Crystal & Space group & Functional & ħω_p [eV] & Fermi-surface rms average of vF [×10⁵ m/s] & ρλ [×10⁻¹⁶ Ω m²] & Minimum plasma energy ħω_p [eV] & Highest plasma frequency ωp in any direction [eV] & ρλ product along the best axis [×10⁻¹⁶ Ω m²] \\
\hline
Ba2MgSn6 & P-3m1 & r2SCAN & 4.45 & 7.64 & 20.8 & 2.55 & 5.14 & 15.8 \\
Sc₂MnZnC & #123 & r2SCAN & 3.45 & 3.74 & 17.3 & 3.33 & 3.69 & 13.9 \\
PdAu3Zn2 & C2/m & r2SCAN & 6.62 & 9.85 & 11.5 & 6.39 & 6.90 & 10.9 \\
NaYCu₂P₂ & #164 & r2SCAN & 2.36 & 5.74 & 53.8 & 1.47 & 2.69 & 43.9 \\
Sc6NbTe2 & P-62m & r2SCAN & 1.86 & 1.85 & 28.8 & 1.68 & 2.17 & 20.9 \\
HfNbFe₂ & #123 & r2SCAN & 3.73 & 3.40 & 13.1 & 3.53 & 3.83 & 12.6 \\
Ru3PtGa4 & Pmmm & r2SCAN & 5.19 & 6.72 & 13.2 & 4.61 & 5.58 & 11.8 \\
La₂Cu₅Al₅ & #47 & r2SCAN & 4.37 & 6.13 & 16.5 & 4.07 & 4.54 & 15.2 \\
Sc₃MnNi₈ & #160 & r2SCAN & 3.14 & 3.01 & 15.9 & 3.14 & 3.15 & 15.9 \\
CrCoIr₆ & #187 & r2SCAN & 5.70 & 4.73 & 7.70 & 5.61 & 5.88 & 6.85 \\
Ni4Ir2GaSi & P-4m2 & r2SCAN & 4.38 & 3.16 & 11.7 & 3.86 & 5.26 & 9.33 \\
Sr₇Ca & #187 & r2SCAN & 1.21 & 2.74 & 105 & 0.95 & 1.61 & 60.6 \\